DFT results

At the harmonic transition-state theory on optB88-vdW//rev-vdW-DF2 level, the reaction AlH3(N(CH3)3)* → AlH3* + N(CH3)3* on Al-terminated Al3Ti(110) precovered with 7.1 CH3 per nm² (1.4 nm² cell) (remark: the same calculation in rev-vdW-DF2 missed its lab check on clean surfaces' barriers; an adsorbed state may be short-lived; the layer has a lower arrangement that the search missed; the search may have missed a lower arrangement of the layer; the layer is metastable; may be too fast, as any rise to the separated fragments isn't counted) shows a log10 of the forward rate constant in s⁻¹ (200 °C) of 11.1, a log10 of the forward rate constant in s⁻¹ (300 °C) of 11.6 and a log10 of the forward rate constant in s⁻¹ (400 °C) of 11.9.
According to harmonic transition-state theory on optB88-vdW//rev-vdW-DF2, SiH3N(CH3)2* dissociation into SiH2N(CH3)2* and H* on the Si-terminated (112) surface of tetragonal WSi2 with 14.5 preadsorbed F atoms per nm² (1.24 nm² cell) (remark: the same calculation in rev-vdW-DF2 missed its lab check on clean surfaces' barriers; the surface itself rearranges; the layer rearranges into a higher form than its reference, and a lower one may exist; the layer has a lower arrangement that the search missed; may include a further rebuilding of the surface; may be too fast, as any rise to the separated fragments isn't counted) has a log10 of the forward rate constant in s⁻¹ (200 °C) of 1.6, a log10 of the forward rate constant in s⁻¹ (300 °C) of 3.6 and a log10 of the forward rate constant in s⁻¹ (400 °C) of 5.0.
According to harmonic transition-state theory on optB88-vdW//rev-vdW-DF2, the loss of one O atom from adsorbed RhO2 to the Rh(100) surface, leaving RhO* and O* (remark: the same calculation in rev-vdW-DF2 missed its lab check on barriers) has a log10 of the forward rate constant in s⁻¹ (200 °C) of 8.6, a log10 of the forward rate constant in s⁻¹ (300 °C) of 9.4, a log10 of the forward rate constant in s⁻¹ (400 °C) of 10.0 and a log10 of the backward rate constant in s⁻¹ (300 °C, per site at unit coverages) of 9.6.
According to harmonic transition-state theory on rev-vdW-DF2, the reaction RuCl2(CO)3* → RuCl(CO)3* + Cl* on Al-terminated RuAl(100) precovered with 1.9 CH3CH(CH2)CH3 per nm² (1.07 nm² cell) (remark: this method missed its lab check on clean surfaces' barriers; it may split as it lands; no saddle was found on the path; may be too fast, as any rise to the separated fragments isn't counted) has a log10 of the forward rate constant in s⁻¹ (200 °C) of 13.0, a log10 of the forward rate constant in s⁻¹ (300 °C) of 13.1 and a log10 of the forward rate constant in s⁻¹ (400 °C) of 13.1.
At the harmonic transition-state theory on rev-vdW-DF2 level, the reaction Ru(Me-amd)2(CO)2* → Ru(CH3NC(CH3)NCH2)(Me-amd)(CO)2* + H* on Ru/Si-terminated CsCl-type RuSi(110) (Me-amd: N,N'-dimethylacetamidinate) (remark: this method missed its lab check on barriers; the barrier may be too low, as DFT didn't follow the whole path) shows a log10 of the forward rate constant in s⁻¹ (200 °C) of 3.0, a log10 of the forward rate constant in s⁻¹ (300 °C) of 4.5, a log10 of the forward rate constant in s⁻¹ (400 °C) of 5.6, a log10 of the backward rate constant in s⁻¹ (300 °C, per site at unit coverages) of -7.1 and a log10 of the reaction probability per collision from the gas (300 °C) of -6.8.
At the harmonic transition-state theory on RPBE//rev-vdW-DF2 level, CHOH* → HCO* + H* on the N-terminated ε-TaN(10-11) surface shows a log10 of the forward rate constant in s⁻¹ (200 °C) of 6.7, a log10 of the forward rate constant in s⁻¹ (300 °C) of 7.7, a log10 of the forward rate constant in s⁻¹ (400 °C) of 8.5 and a log10 of the backward rate constant in s⁻¹ (300 °C, per site at unit coverages) of -8.1.
According to harmonic transition-state theory on optB88-vdW//rev-vdW-DF2, the reaction RuO4* → RuO3* + O* on Ru(10-15) precovered with 5.9 Si per nm² (1.35 nm² cell) (remark: the same calculation in rev-vdW-DF2 missed its lab check on clean surfaces' barriers; the barrier may be far too high, as the top wasn't joined to the reactant; no saddle, as the path falls straight to the products; may be too fast, as any rise to the separated fragments isn't counted) has a log10 of the forward rate constant in s⁻¹ (200 °C) of 8.7, a log10 of the forward rate constant in s⁻¹ (300 °C) of 9.5, a log10 of the forward rate constant in s⁻¹ (400 °C) of 10.0 and a log10 of the reaction probability per collision from the gas (300 °C) of 0.0.
According to harmonic transition-state theory on RPBE//rev-vdW-DF2, the dissociation of adsorbed SiH3CH3 into adsorbed SiH2CH3 and H on the Cl-covered, Si-terminated NiSi2(111) surface (9.5 Cl nm⁻²) (1.15 nm² cell) (remark: the surface itself rearranges; the layer rearranges into a higher form than its reference, and a lower one may exist; the reactant is unbound in this method, so this means little) has a log10 of the forward rate constant in s⁻¹ (200 °C) of -16.6, a log10 of the forward rate constant in s⁻¹ (300 °C) of -11.8 and a log10 of the forward rate constant in s⁻¹ (400 °C) of -8.4.
At the harmonic transition-state theory on rev-vdW-DF2 level, the dissociation of adsorbed MoF5 into adsorbed MoF4 and F on Si-precovered Mo(110) (10.7 Si atoms per nm²) (1.12 nm² cell) (remark: this method missed its lab check on clean surfaces' barriers; a ligand has nearly left the adsorbed molecule; may be too fast, as any rise to the separated fragments isn't counted) shows a log10 of the forward rate constant in s⁻¹ (200 °C) of 12.0, a log10 of the forward rate constant in s⁻¹ (300 °C) of 12.1 and a log10 of the forward rate constant in s⁻¹ (400 °C) of 12.1.
According to harmonic transition-state theory on optB88-vdW//rev-vdW-DF2, surface decomposition of SiBrI3* to SiI3* + Br* on the Si termination of Mo5Si3(110) (remark: the same calculation in rev-vdW-DF2 missed its lab check on barriers) has a log10 of the forward rate constant in s⁻¹ (200 °C) of 8.5, a log10 of the forward rate constant in s⁻¹ (300 °C) of 9.2, a log10 of the forward rate constant in s⁻¹ (400 °C) of 9.7, a log10 of the backward rate constant in s⁻¹ (300 °C, per site at unit coverages) of 5.2 and a log10 of the reaction probability per collision from the gas (300 °C) of 0.0.
At the harmonic transition-state theory on RPBE//rev-vdW-DF2 level, the surface reaction Ir(hfac)(CO)2* -> Ir(CF3C(O)CC(CF3)O)(CO)2* + H* over the (111) facet of Ir precovered with 5.0 O per nm² (1.61 nm² cell, hfac: hexafluoroacetylacetonate) (remark: the barrier may be far too high, as the path may not begin at the reactant's lowest pose; may be too fast, as any rise to the separated fragments isn't counted) shows a log10 of the forward rate constant in s⁻¹ (200 °C) of -7.6, a log10 of the forward rate constant in s⁻¹ (300 °C) of -4.0, a log10 of the forward rate constant in s⁻¹ (400 °C) of -1.5 and a log10 of the reaction probability per collision from the gas (300 °C, if the layer doesn't block it) of -21.9.
According to harmonic transition-state theory on RPBE//rev-vdW-DF2, the reaction CH3N* → CH2N* + H* on Al-terminated NiAl(100) has a log10 of the forward rate constant in s⁻¹ (200 °C) of 9.3, a log10 of the forward rate constant in s⁻¹ (300 °C) of 9.9, a log10 of the forward rate constant in s⁻¹ (400 °C) of 10.3 and a log10 of the backward rate constant in s⁻¹ (300 °C, per site at unit coverages) of 9.7.
According to harmonic transition-state theory on rev-vdW-DF2, the surface reaction Co(CH2CHCH2)(CO)3_ads → Co(CO)3_ads + CH2CHCH2_ads over Co(0001) (remark: this method missed its lab check on barriers; a ligand is bound by another atom than usual; it probably has a faster way to split) has a log10 of the forward rate constant in s⁻¹ (200 °C) of 10.9, a log10 of the forward rate constant in s⁻¹ (300 °C) of 11.4, a log10 of the forward rate constant in s⁻¹ (400 °C) of 11.7 and a log10 of the backward rate constant in s⁻¹ (300 °C, per site at unit coverages) of 5.7.
According to harmonic transition-state theory on optB88-vdW//rev-vdW-DF2, the reaction SiH2Cl2* → SiH2Cl* + Cl* on Si-terminated MnP-type RhSi(011) (axes b < a < c) precovered with 4.4 PF3 per nm² (1.58 nm² cell) (remark: the same calculation in rev-vdW-DF2 missed its lab check on clean surfaces' barriers) has a log10 of the forward rate constant in s⁻¹ (200 °C) of -4.4, a log10 of the forward rate constant in s⁻¹ (300 °C) of -1.7, a log10 of the forward rate constant in s⁻¹ (400 °C) of 0.2, a log10 of the backward rate constant in s⁻¹ (300 °C, per site at unit coverages) of -2.8 and a log10 of the reaction probability per collision from the gas (300 °C, if the layer doesn't block it) of -13.8.
At the harmonic transition-state theory on rev-vdW-DF2 level, the reaction Ni(dmap)2* → Ni(dmap)* + dmap* on Ni/Si-terminated NiSi(111) precovered with 1.3 dmap per nm² (1.54 nm² cell, dmap: 1-dimethylamino-2-propoxide) (remark: this method missed its lab check on clean surfaces' barriers; an earlier saddle may be higher; may be too fast, as any rise to the separated fragments isn't counted) shows a log10 of the forward rate constant in s⁻¹ (200 °C) of 7.7, a log10 of the forward rate constant in s⁻¹ (300 °C) of 8.5, a log10 of the forward rate constant in s⁻¹ (400 °C) of 9.1 and a log10 of the reaction probability per collision from the gas (300 °C, if the layer doesn't block it) of 0.0.
According to harmonic transition-state theory on rev-vdW-DF2, AlI3* dissociation to AlI2* + I* over Cl-precovered (8.2 nm⁻²), Al-terminated θ-CuAl2(001) (1.46 nm² cell) (remark: this method missed its lab check on clean surfaces' barriers; the surface itself rearranges; the layer rearranges into a higher form than its reference, and a lower one may exist; may be too fast, as any rise to the separated fragments isn't counted) has a log10 of the forward rate constant in s⁻¹ (200 °C) of 3.0, a log10 of the forward rate constant in s⁻¹ (300 °C) of 4.7 and a log10 of the forward rate constant in s⁻¹ (400 °C) of 5.9.